Calculated properties

When an O atom (bonded to 1 In and 2 Ga; 2.75 Å from the defect) at an O vacancy (charge +2; the missing O was bonded to 3 In and 1 Ga; nearest metals Ga at 2.1 Å, In at 2.3 Å, In at 2.6 Å, In at 2.6 Å and Ga at 3.3 Å) in reduced-density amorphous InGaZnO4 (ρ = 5.53 g cm⁻³) is calculated with HSE06 on r2SCAN geometries (remark: such values missed their lab check; a learned potential made the glass; includes a lasting rearrangement of the glass), the quadrupole coupling C_Q of ¹⁷O is 5.73 MHz.